Computed values

When the reaction SiH3CH3* → SiH2CH3* + H* on Si-terminated PtSi(011) (axes b < a < c) precovered with 3.8 CH2CHCH2 per nm² (cell cross-section 1.58 nm^2) is calculated with harmonic transition-state theory on rev-vdW-DF2 (remark: this method missed its lab check on clean surfaces' barriers), the base-10 logarithm of the forward reaction rate constant in s⁻¹ at 200 °C is 1.9, the base-10 logarithm of the forward reaction rate constant in s⁻¹ at 300 °C is 3.5, the base-10 logarithm of the forward reaction rate constant in s⁻¹ at 400 °C is 4.7, the log10(k$_{rev}$/s⁻¹) at 300 °C, per site at unit coverages is 1.6 and the log10 of the unblocked reaction probability per gas-surface encounter at 300 °C (no blocking by the layer) is -8.7.
We ran harmonic transition-state theory on rev-vdW-DF2 on CH$_3$OH(ads) → CH$_2$OH(ads) + H(ads) on Ru(0001) with 1.3 nm⁻² of preadsorbed hexafluoroacetylacetonate (1.59 nm² cell, hfac: hexafluoroacetylacetonate) (remark: this method missed its lab check on clean surfaces' barriers) and found that its base-10 logarithm of the forward reaction rate constant in s⁻¹ at 200 °C is 5.6, its base-10 logarithm of the forward reaction rate constant in s⁻¹ at 300 °C is 6.7, its base-10 logarithm of the forward reaction rate constant in s⁻¹ at 400 °C is 7.5 and its log10(k$_{rev}$/s⁻¹) at 300 °C, per site at unit coverages is 4.6.